Calculations on Al3P2As [I-4m2, tetragonal] (+1.5% biaxial strain in (001), no Poisson relaxation) with DFT (PBEsol) yield a lowest optical phonon at the zone centre (negative if imaginary) of 105.6 cm⁻¹. Calculations on Cu2InGaS4 [I-4] with PET-OMAD-S (machine-learned potential) yield a lowest optical phonon at the zone centre (negative if imaginary) of 67.63 cm⁻¹. With r²SCAN+D3(BJ), we obtain for MgAl2S4 [R-3m, rhombohedral] a lowest optical phonon at the zone centre (negative if imaginary) of 59.89 cm⁻¹. With SevenNet-0 (machine-learned potential), we obtain for BaTeF6 [Fm-3m, cubic] a lowest optical phonon at the zone centre (negative if imaginary) of -131.7 cm⁻¹. Calculations on Heusler ZrPd2Al [Fm-3m] (+3% biaxial strain in the (001) plane) with DFT (PBEsol) yield a lowest optical phonon at the zone centre (negative if imaginary) of 60.32 cm⁻¹. Calculations on Ti3Co2Ni3 [P-62m, hexagonal] with PET-OMat-S (machine-learned potential) yield a lowest optical phonon at the zone centre (negative if imaginary) of 107.8 cm⁻¹. Calculations on chalcopyrite CuGaTe2 (+3% strain along the [110] axis, no transverse cell relaxation) with r2SCAN meta-GGA yield a lowest optical phonon at the zone centre (negative if imaginary) of 60.65 cm⁻¹. With SevenNet-0 (machine-learned potential), we obtain for ZrV2B2 [I4/mmm, tetragonal] a lowest optical phonon at the zone centre (negative if imaginary) of 128.8 cm⁻¹. Calculations on InGa3P2As2 [P3m1, trigonal] with DFT (PBEsol) yield a lowest optical phonon at the zone centre (negative if imaginary) of 39.11 cm⁻¹, a mean lattice thermal conductivity at 300 K of 14.51 W/(m K), a lattice thermal conductivity across the c axis at 300 K of 16.70 W/(m K) and a mean lattice thermal conductivity at 300 K with a single isotope of each element of 14.72 W/(m K). With r2SCAN meta-GGA, we obtain for Hg3CdSe2Te2 [R3m, rhombohedral] a lowest optical phonon at the zone centre (negative if imaginary) of 16.21 cm⁻¹. Calculations on Zr2Al [P6_3/mmc, hexagonal] (in the unit cell of Ti2Al) with r2SCAN meta-GGA yield a lowest optical phonon at the zone centre (negative if imaginary) of 120.4 cm⁻¹. Calculations on SrPt2Al9 [P6/mmm] with DFT (PBEsol) yield a lowest optical phonon at the zone centre (negative if imaginary) of -102.4 cm⁻¹. With DFT (PBEsol), we obtain for PbTi4O9 [C2, monoclinic] a lowest optical phonon at the zone centre (negative if imaginary) of 52.33 cm⁻¹, a mean electronic relative permittivity of 5.451 and a long-wavelength refractive index (mean over directions) of 2.335. Calculations on Ti2InS [R3m, rhombohedral] with SevenNet-l3i5 (machine-learned potential) yield a lowest optical phonon at the zone centre (negative if imaginary) of 71.52 cm⁻¹. With DFT (PBEsol), we obtain for SrF2 [P-62m, hexagonal] (in the unit cell of BaF2) a lowest optical phonon at the zone centre (negative if imaginary) of -80.21 cm⁻¹, a mean electronic relative permittivity of 2.332, a long-wavelength refractive index (mean over directions) of 1.527 and a birefringence (extraordinary less ordinary index) of -0.018. When unstrained SrF2 (Fm-3m) is measured, the refractive index is 1.459 (at 300 nm). When unstrained SrF2 (fluorite, Fm-3m) is measured, the electronic permittivity is 2.07 (80 K). With DFT (PBEsol), we obtain for NbRuSi [P-6m2] (on the lattice of NbRuGe) a lowest optical phonon at the zone centre (negative if imaginary) of 127.5 cm⁻¹. Calculations on NbVW [Imma, orthorhombic] with PET-MAD-S 1.6 (machine-learned potential) yield a lowest optical phonon at the zone centre (negative if imaginary) of 131.2 cm⁻¹. With DFT (PBEsol), we obtain for InN [F-43m, cubic] (-4.5% biaxial strain in (110), no Poisson relaxation) a lowest optical phonon at the zone centre (negative if imaginary) of 512.1 cm⁻¹. With EAM (force field), we obtain for TaMo5 [Cmmm, orthorhombic] ((001) biaxial strain, ε = -1%) a lowest optical phonon at the zone centre (negative if imaginary) of 139.9 cm⁻¹. Calculations on NiIn2 [I4/mcm, tetragonal] (in the unit cell of IrIn2) with DFT (PBEsol) yield a lowest optical phonon at the zone centre (negative if imaginary) of 54.12 cm⁻¹. With DFT (PBEsol), we obtain for Ca2Ni4B4ON [Cmmm] a lowest optical phonon at the zone centre (negative if imaginary) of 148.6 cm⁻¹. With MACE-MPA-0 (machine-learned potential), we obtain for Y3InS6 [R3] a lowest optical phonon at the zone centre (negative if imaginary) of 72.47 cm⁻¹. With SevenNet-0 (machine-learned potential), we obtain for TaRu5Si4 [P4/mmm, tetragonal] ((110) biaxial strain, ε = -0.75%) a lowest optical phonon at the zone centre (negative if imaginary) of 47.00 cm⁻¹. With DFT-LDA, we obtain for Sr4ZnIn [P4/mmm, tetragonal] (uniaxial [001] strain of +2.4%) a lowest optical phonon at the zone centre (negative if imaginary) of 44.45 cm⁻¹.